FePO<sub>4</sub> [Cmcm] / r²SCAN+U / electron effective mass for density of states calculations 14 mₑ / effective density of states in the conduction band at room temperature 1.3e+21 cm⁻³ / energy offset of the next same-spin conduction band 0.13 eV / hole effective mass 2.0 mₑ / density of states effective mass of holes 2.5 mₑ / effective DOS N<sub>v</sub> (T = 300 K) 1e+20 cm⁻³
TaNiIr2 [P4/mmm] / r2SCAN / maximum ρλ over the transport axes 23.1 ×10⁻¹⁶ Ω m² / degree of spin polarization of the current -34 %
Y<sub>2</sub>Fe<sub>3</sub>Co [R-3m] / r2SCAN / C<sub>abs</sub>/V of a small sphere in water (400–700 nm) 16 μm²/μm³ / C<sub>abs</sub>/V of a small sphere in water (700–1350 nm) 4.0 μm²/μm³
MgMn<sub>6</sub>Nb<sub>4</sub>O<sub>18</sub> [P3] / r²SCAN+U / net spin moment 0.07 μ_B/atom
Ca<sub>2</sub>Pd<sub>3</sub>Sb<sub>2</sub> [C2/m] / r2SCAN / 450 nm reflectance 42 % / 550 nm reflectance 42 % / 633 nm reflectance 48 % / 650 nm reflectance 49 %
CaLa [P-3m1] / r2SCAN / net spin moment 0.07 μ_B/atom
IrPTe [Pca21] / r2SCAN / electron effective mass for density of states calculations 0.65 mₑ / effective density of states in the conduction band at room temperature 1.3e+19 cm⁻³ / energy distance from the lowest conduction band to the next 0.67 eV / hole effective mass 0.54 mₑ / density of states effective mass of holes 1.3 mₑ / effective DOS N<sub>v</sub> (T = 300 K) 3.8e+19 cm⁻³
SrAg2ThBr8 [P-1] / r²SCAN+rVV10 / heat of formation -1.50 eV/atom
K<sub>3</sub>MnO<sub>3</sub> [P2<sub>1</sub>/c] / r²SCAN+U / average Bader charge of K 0.81 e / average Bader charge of Mn 1.60 e / average Bader charge of O -1.34 e
Y<sub>2</sub>PtTe [R-3m] / r²SCAN+rVV10 / electric field gradient V<sub>zz</sub> at Y -3.04 ×10²¹ V/m² / EFG asymmetry parameter η at the Y site 0.00 / electric field gradient V<sub>zz</sub> at Te 6.57 ×10²¹ V/m² / EFG asymmetry parameter η at the Te site 0.00
CaPb<sub>2</sub>SnBr<sub>8</sub> [P2/m] / r²SCAN+rVV10 / E<sub>hull</sub> 41 meV/atom / energy of cohesion 3.25 eV/atom / ρ<sub>calc</sub> 4.83 g cm⁻³ / formation energy per atom including spin-orbit coupling -1.218 eV/atom
Ga<sub>2</sub>PaBr<sub>6</sub> [R-3] / r²SCAN+rVV10 / net spin moment 0.11 μ_B/atom
MgZn<sub>3</sub>Al<sub>3</sub> [P6<sub>3</sub>/m] / r2SCAN / interband part of Im ε(ω) at a photon energy of 3 eV 7.1 / interband part of Im ε(ω) at a photon energy of 5 eV 1.4
K<sub>2</sub>MgB<sub>4</sub>N<sub>4</sub>H<sub>20</sub> [I4<sub>1</sub>/a] / r2SCAN / average Bader charge of K 0.87 e / average Bader charge of Mg 1.72 e / average Bader charge of B 1.94 e / average Bader charge of N -1.54 e / average Bader charge of H -0.25 e
ZrAt2Br [Cmcm] / r²SCAN+rVV10 / 4d orbital population per Zr atom (occupied states) 2.8 / normalized first moment of the occupied Zr 4d projected density of states about E<sub>F</sub> -3.70 eV / 6p orbital population per At atom (occupied states) 5.2 / normalized first moment of the occupied At 6p projected density of states about E<sub>F</sub> -3.74 eV / 4p orbital population per Br atom (occupied states) 5.3 / normalized first moment of the occupied Br 4p projected density of states about E<sub>F</sub> -5.07 eV
C8H6N2O4 [C2221] / HSE06 / calculated VBM–CBM gap 3.37 eV